Computed values

At the r²SCAN + spin-orbit coupling level, Al2B28Ca in No. 1 shows a SOC-corrected r2SCAN band gap of 0.97 eV.

According to r2SCAN, CuMg3Pt3Zn2 in No. 189 has a shear modulus of 54.5 GPa, an elastic modulus of 144 GPa, a transverse contraction ratio of 0.32, a D_calc of 10.6 g cm⁻³, a bulk modulus of 136 GPa and a universal anisotropy factor A_U of 0.50.

According to r²SCAN+U+rVV10 shifted to the HSE06 gap, HgI2Mn in No. 166 has a lowest photon energy with direct absorption coefficient α_dir ≥ 1 μm⁻¹ of 3.08 eV, a calculated absorption onset energy minus bandgap of 0.27 eV, a lowest photon energy with direct absorption coefficient α_dir ≥ 10 μm⁻¹ of 3.61 eV, a coefficient of direct absorption for 589 nm light of 0.00 per μm and an ideal solar cell efficiency for a 0.5 μm thick absorber with direct absorption only of 3.0 %.

At the r2SCAN level, Ga10O20PdSr3 in No. 12 shows an electron mass parallel to the b-axis of 18 m_e.

At the r²SCAN+rVV10 level, AsSe2Zr2 in No. 166 shows a bulk modulus B of 48 GPa.

According to r2SCAN, Al3BTa3 in No. 227 has a free-carrier plasma frequency of 1.97 eV, a root mean square (RMS) electron velocity on the Fermi surface of 2.77 ×10⁵ m/s and a ρλ of 37.9 ×10⁻¹⁶ Ω m².

At the r2SCAN level, ClLa3N2 in No. 194 shows an average Bader volume per La atom of 22.2 Å3, an average Bader volume per N atom of 16.1 Å3 and an average Bader volume per Cl atom of 27.5 Å3.

According to r²SCAN + spin-orbit coupling, vacancy-ordered double perovskite Cl6Cs2Te has a spin-splitting energy ΔE (VB) of 0.00 meV, a linear-in-k valence-band spin-splitting parameter of 0.00 eV Å, a conduction band spin-splitting energy of 0.00 meV and a CB spin-splitting coefficient α of 0.00 eV Å.

At the r2SCAN level, Ag2CSc3 in No. 65 (remark: metallic, and in good metals electrons carry most of the heat) shows a B/G of 3.20, a longitudinal sound velocity of 4.80 km s⁻¹, a transverse wave speed c_T of 2.26 km s⁻¹, an average sound velocity of 2.54 km s⁻¹, a Debye temperature θ_D of 289 K and a κ_L,min of 0.76 W/mK.

At the r2SCAN level, InNi2Sc in No. 194 shows an average imaginary part of the interband relative permittivity (800–2500 nm) of 18.

According to r²SCAN+rVV10, F2MnN2 in No. 12 has a μ_0M of 0.80 T.

According to r²SCAN+U+rVV10, CoF2O2 in No. 13 has an O–O nearest-neighbor distance of 1.21 Å and a minimum Co–F interatomic distance of 2.04 Å.

At the r2SCAN level, Ga5PdRu4 in No. 123 shows an interband part of Im ε(ω) at a photon energy of 0.5 eV of 50, an interband part of Im ε(ω) at a photon energy of 0.75 eV of 23, an interband part of Im ε(ω) at a photon energy of 1 eV of 18, an interband part of Im ε(ω) at a photon energy of 1.25 eV of 11, an interband part of Im ε(ω) at a photon energy of 1.5 eV of 8.2 and an interband part of Im ε(ω) at a photon energy of 2 eV of 9.0.

At the r2SCAN level, Ag3SbSn in No. 11 shows a minimum Ag–Sb interatomic distance of 2.86 Å and a minimum Ag–Sn interatomic distance of 2.89 Å.

At the r2SCAN level, AsMgNi2 in No. 63 shows an unscreened Drude plasma frequency ħω_p of 4.36 eV, a lowest unscreened intraband plasma energy over electric-field directions of 3.63 eV, a lowest plasmon excitation energy of 17.80 eV, a plasmonic quality factor −ε_1/ε_2 at 633 nm of 0.20, a solar absorptivity of the opaque material of 44 % and a light transmittance τ_v of a 10 nm layer of 33 %.

According to r2SCAN, Ag2MgPd5 in No. 139 has an elastic constant C11 of 173 GPa, an elastic constant C12 of 128 GPa, an elastic constant C13 of 123 GPa, an elastic constant C33 of 176 GPa, an elastic constant C44 of 69.7 GPa and an elastic constant C66 of 66.9 GPa.

At the r2SCAN level, AlGe4Hf2 in No. 115 shows a maximum ρλ over the transport axes of 62.2 ×10⁻¹⁶ Ω m².

According to r²SCAN+U, NiFeCrO4 in P4122 has a local magnetic moment on Ni of 1.64 Bohr magnetons, a local magnetic moment on Fe of -3.74 Bohr magnetons and a local magnetic moment on Cr of 2.36 Bohr magnetons.

At the r2SCAN level, Hf6PtSn in No. 200 shows a Hf–Hf nearest-neighbor distance of 2.67 Å, a minimum Hf–Pt interatomic distance of 3.04 Å and a minimum Hf–Sn interatomic distance of 3.08 Å.

According to r2SCAN, Pd2ThY in No. 38 has an Y 4d PDOS per atom integrated over occupied states of 1.8, a mean energy of the filled yttrium 4d states measured from the Fermi level of -2.16 eV, a Th 6d PDOS per atom integrated over occupied states of 2.8, a mean energy of the filled thorium 6d states measured from the Fermi level of -2.43 eV, a Th 5f PDOS per atom integrated over occupied states of 0.5 and a mean energy of the filled thorium 5f states measured from the Fermi level of -2.21 eV.

At the r2SCAN level, Ir3P4RuY2 in No. 115 shows a maximum ρλ over the transport axes of 42.7 ×10⁻¹⁶ Ω m².

According to r2SCAN, MgO4TlV in No. 216 has a m_e* of 1.80 m_e.

According to r²SCAN+rVV10, ClI2Zr in No. 38 has a heat of formation of -1.43 eV per atom.

According to HSE06, Cl2F4GeTl2 in No. 12 has a calculated lowest direct bandgap of 5.17 eV, a calculated energy gap including spin-orbit interaction of 4.53 eV and a calculated minimum vertical band gap in the presence of SOC of 4.91 eV.